Calculated properties

Calculations on a surface Zn atom (bonded to 4 O; 1.3 Å below the adsorbate-free surface's top heavy atom; one of 2 alike) beside intact adsorbed BF3 on (0001) face of wurtzite-structure ZnO after hydroxylation, carrying 5.6 OH bridges per nm² (0.92 nm⁻² coverage) with HSE06 ΔSCF on r2SCAN+rVV10 geometries (remark: its lab check passed, but had no case like this; the slab has an unscreened polarization field; the slab's own field lowers the top's lines by roughly 0.2 eV against the substrate's; a bond of the surface opens) yield a ΔBE(Zn 2p3/2) vs. the substrate peak of 0.45 eV.